Calculated properties

| compound | theory | energy referenced to the starting point [eV] |
|---|---|---|
| Si: the Si(001) surface with 1 As, 1 P, 1 Si and 2 H added, structure ab8caf | PBEsol | -0.70 |